First-principles data

Compound & Symmetry & Case & Method & Remark & Surface formation energy [J/m²] & experiment \\
\hline
(112̄0)-oriented ordered Al₀.₅Ga₀.₅N surface & P3m1 & 6.3 Å film & r²SCAN & - & 2.20 & - \\
(100)-oriented BaCaCdAsBi surface & Cmc2₁ & 4.6 Å film & SG4 & doubtful: it includes the strain energy of another functional's geometry & 0.62 & - \\
(110)-oriented MgZrRuRh surface & F4̄3m & 4.5 Å film & HSE03 & doubtful: it includes the strain energy of another functional's geometry & 1.95 & - \\
(100)-oriented TbTiSi surface & P4/nmm & 4.0 Å film & GGA-PBEsol & - & 1.62 & - \\
(100)-oriented Ag₃AsS₄ surface & Pmn2₁ & 7.7 Å film & HSE & - & 0.21 & - \\
(0001)-oriented Mg₂PdAl surface & P6₃/mmc & 8.6 Å film & mBEEF & doubtful: it includes the strain energy of another functional's geometry & 0.89 & - \\
(010)-oriented Al₂O₃ surface & C2/c & 11.5 Å film & optPBE-vdW & doubtful: it includes the strain energy of another functional's geometry & 1.80 & Al2O3 (phase not stated): mean surface energy 0.905 J/m² (polycrystal) \\
(100)-oriented K₃OBr surface & P4/mbm & 7.3 Å film & GGA-PBEsol & - & 0.24 & - \\
(110)-oriented Y₃Zn₂Al₃ surface & Cmcm & 8.1 Å film & r²SCAN & - & 1.44 & - \\
(110)-oriented Hf₂VZn surface & P4/mmm & 20.8 Å film & PET-OMat-S (machine-learned potential) & - & 1.69 & - \\
(110)-oriented NaCaP surface & F4̄3m & 4.7 Å film & r2SCAN+D3(BJ) & - & 0.73 & - \\
(112̄0)-oriented Sc₂N surface & P6₃mc & 6.4 Å film & HISS & doubtful: it includes the strain energy of another functional's geometry & 1.72 & - \\
(001)-oriented Rh₈Co surface & I4/mmm & 5.6 Å film & GGA-PBEsol & not the ground state & 2.77 & - \\
MoGe2 & P6222 & (0001) surface, 11.2 Å film & HSE & doubtful: it includes the strain energy of another functional's geometry & 1.63 & - \\
(112̄0)-oriented CsZnInCl₆ surface & P312 & 9.7 Å film & GGA-PBEsol & - & 0.13 & - \\
(101̄1)-oriented La₄Zn₂In surface & R3̄m & 8.9 Å film & SevenNet-0 (machine-learned potential) & - & 0.59 & - \\